crystal  space group  case  theory  remark  result  experiment
CaAg  -  (001) surface slab, about 14 Å thick, with Au for the outermost Ag  DFT-PBEsol  -  DOS near EF (about ±0.2 eV) 0.601 states/eV per atom  -
FePtNi2  Pmmm  (110) surface, 6.4 Å film  DFT-r2SCAN  -  DOS near EF (about ±0.2 eV) 0.827 states/eV per atom; spin polarization P close to the Fermi level -62.55 %; largest atomic spin magnetic moment 3.270 μB  -
tr6-CaSi2  -  -  DFT-PBEsol  -  a 3.856 Å; lattice constant c 29.77 Å  a = 3.855, c = 30.6 Å (C12)
In5GaAlN7  Cm  C(N) center (site 2 of 7), 1 in 21  r2SCAN+D3(BJ)-ATM  doubtful: it includes the strain energy of another functional's geometry  energy of substitution 3.22 eV  -
CaB2PtO6  R-3  Si(B) center, 25% Si  revTPSS  doubtful: the moment doesn't fit the electron count, so bands are partly filled on this k-mesh  total spin magnetic moment of the cell 0.826 μB; largest atomic spin magnetic moment 0.512 μB  -
Ca2ZnN2  I4/mmm  (100) surface, 8.9 Å film  PBE+D3(BJ)  doubtful: it includes the strain energy of another functional's geometry  surface formation energy 1.71 J/m²  -
InAlPAs  R3m  neutral V(Al) center, 28-atom cell, from the pure elements  DFT-PBE  -  defect formation enthalpy ΔHf 3.89 eV  -
Ba4Zr3SnO12  P4/mmm  neutral V(Zr) center (site 1 of 2), 40-atom cell  r2SCAN+rVV10  -  total spin magnetic moment of the cell 4 μB; largest atomic spin magnetic moment 0.510 μB  -
r-BN  R3m  sheet, 3 layers  vdW-DF2  -  cleavage energy Ecl 0.44 J/m²  -
PtPdGe2  Pmn21  (010) surface, 11.4 Å film  DFT-PBE  -  DOS near EF (about ±0.2 eV) 0.315 states/eV per atom  -
Ba3Sc2O6  I4/mmm  (101) surface, 4.0 Å film  DFT-PBEsol  -  average distance from each atom to its closest neighbor 2.153 Å; film thickness (nucleus to nucleus) 3.369 Å; separation of the closest pair of atoms 1.936 Å  -
α-NaCoO2  -  (11-20) surface, 8.7 Å film  MACE-MPA-0 (machine-learned potential)  -  surface formation energy 0.97 J/m²  -
LiAg2  P-3m1  -  PET-OMat-S (machine-learned potential)  -  V/N 16.9 Å^3/atom  -
Fe2TeSO8F2  C2  neutral V(O) center (site 3 of 4), 28-atom cell  DFT-r2SCAN  -  calculated maximum bandgap in the neighbourhood of the Fermi energy 1.230 eV; calculated highest occupied to lowest unoccupied eigenvalue gap 1.230 eV  -
Li4NF  I41/a  (001) surface, 4.9 Å film  PBEsol+D3  -  conduction band minimum below the vacuum level 1.15 eV  -
Mo3CrN4  P-3m1  -  DFT-PBE  doubtful  bulk modulus B 347 GPa  -
Cd2AsCl  P3m1  (11-20) surface, 6.7 Å film  DFT-PBE  -  surface formation energy 0.14 J/m²  -
VPtNi  Imm2  Li(Ni) center, 20% Li  DFT-r2SCAN  -  DOS near EF (about ±0.4 eV) 0.756 states/eV per atom  -
ScZnInO4  R3m  (11-20) surface, 5.2 Å film  DFT-PBE  -  conduction band minimum below the vacuum level 3.77 eV  -
rocksalt PbTe  Fm-3m  Sb(Pb) center, 12.5% Sb  DFT-HSE06  -  calculated maximum bandgap in the neighbourhood of the Fermi energy 0.492 eV; calculated highest occupied to lowest unoccupied eigenvalue gap 0.000 eV  undoped PbTe (cubic, Fm-3m): band gap 0.31 eV (298 K)
BiSbS3  R3m  -  DFT (LDA)  -  formation energy from the elements -0.39 eV/atom  -
SnSSe  P3m1  free-standing 2D crystal, 5 layers  PBE+D3(BJ)  -  cleavage energy Ecl 0.35 J/m²  -
ReO3  P6322  Nb(Re) center, under +1.5% of biaxial strain in the (0001) plane, 1 in 6  DFT-r2SCAN  -  DOS near EF (about ±0.4 eV) 0.248 states/eV per atom  -
Ga2AuBi3  P6/mmm  (11-20) surface, 8.2 Å film  DFT-PBEsol  -  average distance from each atom to its closest neighbor 2.867 Å; film thickness (nucleus to nucleus) 5.544 Å; separation of the closest pair of atoms 2.756 Å  -